Computed values

| compound | system | theory | average distance between the defect Si atom and 2 neighboring O atoms [Å] | average distance between the defect Li atom and 2 neighboring O atoms [Å] |
|---|---|---|---|---|
| baddeleyite-type HfO2 | defect pair of Si replacing Hf and a Li interstitial, C1 geometry, q = -1 | HSE06 at r²SCAN's lattice | 1.706 | 1.951 |